formula & system & theory & reaction barrier referenced to the separately adsorbed reactants [eV] \\
\hline
surface reaction of acac ligands with adsorbed NH$_{3}$ to adsorbed Hacac and NH$_{2}$ on Rh(100) & Hacac: acetylacetone (enol), acac: acetylacetonate & RPBE//rev-vdW-DF2 & 0.89 \\